First-principles data

Compound & Symmetry & System & Method & Remark & Result \\
\hline
MoWTa$_2$P$_4$ & Cm & - & MACE-MPA-0 (machine-learned potential) & - & VRH shear modulus G 130.7 GPa; Hill-averaged Young's modulus 328.3 GPa; ν (Hill average) 0.256 \\
Pd$_8$PI & No. 81 & As$_\text{P}$, substitution level 1/4 & GGA-PBE & - & lattice parameter along the a axis 5.320 Å; unit-cell parameter c 5.892 Å; mean distance between the dopant and its 8 nearest neighbours 2.465 Å; relative variation of the volume per atom 0.597 % \\
Al$_2$InGa$_3$Sb$_6$ & No. 157 & (10$\bar{1}$0) surface plane, 19.7 Å thin film & r²SCAN & - & VBM depth below vacuum 4.80 eV \\
HfZr$_5$N$_6$ & No. 187 & - & optB88-vdW & - & formation enthalpy -1.95 eV per atom \\
TaNb3P4 & C2 & - & SCAN & doubtful: it includes the strain energy of another functional's geometry & formation enthalpy -1.01 eV per atom \\
Ag$_3$PtAu$_2$ & No. 5 & - & EAM (force field) & - & VRH shear modulus G 37.39 GPa; Hill-averaged Young's modulus 103.5 GPa; highest Gamma-point phonon wavenumber of the calculated cell 185.7 cm-1; ΔE$_{mix}$ vs. C2/c Ag$_2$Au and C2/c Pt$_2$Au 91.32 meV per atom; ν (Hill average) 0.385; polycrystalline longitudinal sound velocity 3.578 km s⁻¹ \\
SiGe & No. 186 & (10$\bar{1}$0) surface plane, hydrogen-terminated film, 6.8 Å thick & HSE06@PBE & - & E$_{vac}$ − E$_{CBM}$ 3.22 eV \\
MgHg$_2$ & - & (001) film, thickness ≈ 14 Å, indices referred to the ordered cell, Ag substituted for the outermost Hg & GGA-PBEsol & - & workfunction 4.15 eV \\
NaLi$_3$Ta$_4$O$_{12}$ & No. 155 & - & GGA-PBEsol & - & calculated E$_{gap}$ 3.10 eV \\
Sn2SSe & Pmc21 & sheet, 2 layers & LDA & - & calculated E$_{gap}$ 0.83 eV \\
HfTiSi$_4$ & No. 38 & neutral V$_\text{Ti}$, 30-site supercell, all Δμ = 0 relative to the elemental phases & r²SCAN & doubtful: it includes the strain energy of another functional's geometry & formation energy E$_f$ 2.79 eV \\
ZrGeSi & No. 43 & (010) surface plane, 11.4 Å thin film & LDA & - & electronic density of states near the Fermi level (within about 0.2 eV) 0.535 states/eV per atom \\
ZrTiAl$_2$Sb$_2$ & No. 22 & neutral V$_\text{Ti}$, 36-atom host supercell & GGA-PBE & - & electronic density of states near the Fermi level (within about 0.4 eV) 0.539 states/eV per atom \\
CuSiO3 & Cm & - & r²SCAN & doubtful: it includes the strain energy of another functional's geometry & formation enthalpy -1.81 eV per atom \\
Cd$_2$Zn$_3$Se$_3$Te$_2$ & No. 8 & Bi$_\text{Se}$ (next to 4 Zn), substitution level 1/9 & GGA-PBEsol & - & substitutional energy 2.20 eV \\
HfZr$_2$Se$_6$ & No. 162 & sheet, 1-layer & PBE+D3(BJ) & - & calculated lowest direct bandgap 1.186 eV \\